formula  symmetry  case  theory  remark  result
Pr4O4Se3  Amm2  at a temperature of 300 K  r2SCAN meta-GGA  -  lattice thermal conductivity κ_L in the a direction 5.3 W/(m K); phonon thermal conductivity along b 6.8 W/(m K); lattice thermal conductivity along [001] 2.9 W/(m K)
Ag3TiF7  R3m  holes  r2SCAN + SOC  The holes are so heavy that they may hop rather than move in bands, which the calculation assumes  maximum power factor per unit relaxation time (PF/τ) at 300 K 14 ×10¹⁰ W/(m K² s); maximum power factor per unit relaxation time (PF/τ) at 600 K 14 ×10¹⁰ W/(m K² s); maximum power factor per unit relaxation time (PF/τ) at 900 K 12 ×10¹⁰ W/(m K² s)
ScSnSe3  Cmc21  -  r2SCAN + SOC  The undoped crystal's own electrons and holes change the coefficient by 10 μV/K or more up to 10²¹ per cm³ at 300 K, up to 10²¹ at 600 K and up to 10²¹ at 900 K, and the second set's often at heavier doping and lower temperature too. Those values, of which some even have their sign reversed, hang on the overlap, and on giving electrons and holes the same relaxation time. r2SCAN can close a real gap. HSE06 gives these bands no gap  thermopower S (undoped, a direction, 300 K) 3 μV/K; thermopower S (undoped, a direction, 600 K) 4 μV/K; thermopower S (undoped, a direction, 900 K) 3 μV/K; b-axis Seebeck coefficient α_b (undoped, T = 300 K) 4 μV/K; b-axis Seebeck coefficient α_b (undoped, T = 600 K) 11 μV/K; b-axis Seebeck coefficient α_b (undoped, T = 900 K) 20 μV/K
PbTi2O6  C2/m  free carriers (electrons)  r2SCAN + SOC  -  maximum S²σ/τ at 300 K for abs(S) ≥ 100 μV/K 4.2 ×10¹⁰ W/(m K² s)
CdGaON  Pca21  -  r2SCAN meta-GGA  without LO-TO splitting  highest phonon wavenumber at q = 0 (without LO–TO splitting) 700 cm-1
Y2NiRu3  R-3m  -  r2SCAN meta-GGA  -  electron-phonon resistivity at 300 K 37.0 μΩ·cm
Sr2PtTiO6  I4/m  -  r2SCAN + SOC  The undoped crystal's own electrons and holes change the coefficient by 10 μV/K or more up to 10¹⁸ per cm³ at 900 K, and the second set's often at heavier doping and lower temperature too. Those values hang on the gap, and on giving electrons and holes the same relaxation time. r2SCAN usually makes a gap too narrow. HSE06 gives these bands a gap of 2.48 eV  intrinsic thermopower at 600 K -839 μV/K; intrinsic thermopower at 900 K -595 μV/K
hexagonal FeGe  P6/mmm  -  r2SCAN meta-GGA  -  Raman shift of the strongest line 170 cm-1
Be2(BO3)F  R-3c  holes  r2SCAN + SOC  -  Seebeck coefficient (1e+18 cm⁻³ doping, 600 K) 766 μV/K; Seebeck coefficient (1e+19 cm⁻³ doping, 600 K) 568 μV/K; Seebeck coefficient (1e+20 cm⁻³ doping, 600 K) 371 μV/K; Seebeck coefficient (1e+21 cm⁻³ doping, 600 K) 190 μV/K
CuSeO3·2H2O  P212121  -  r2SCAN meta-GGA  -  upper limit of the phonon spectrum 3640 cm-1; ω_LO,max at Γ 3640 cm-1; average phonon wavenumber 843 cm-1; Debye characteristic temperature from the first moment of the phonon spectrum 1617 K; largest phonon band gap 1370 cm-1; phonon zero-point energy E_ZP 156.8 meV atom⁻¹
Mg3Te2Se  Cc  -  HSE06 hybrid DFT  -  electronic dielectric constant 4.78; refractive index n 2.19; refractive index anisotropy (Δn) 0.006; R (below E_g) 0.139; electronic polarizability volume 24.5 Å³ per formula unit
La2Ti2O7 (lanthanum dititanate)  C2/m  at a temperature of 300 K  r2SCAN meta-GGA  -  force from third-order IFCs as % of that from second-order IFCs at classical thermal displacements 16; percent of heat-carrying phonon scattering due to four-phonon processes 13; percentage of κ_lat carried by phonon coherences 9